tantalum- and lithium-doped TiO$_2$ anatase (3 Ta and 1 Li in place of titanium in 16 formula units), lowest arrangement found, stress-free, space group Pmm2 | r²SCAN+rVV10 (remark: not checked against measurements) | smallest of the lattice parameters a, b and c 3.796 angstrom | intermediate unit-cell dimension 3.823 angstrom | largest lattice constant 9.577 angstrom | formula-unit volume 34.74 Å³ | maximum ionic displacement relative to the ideal sites 0.25 angstrom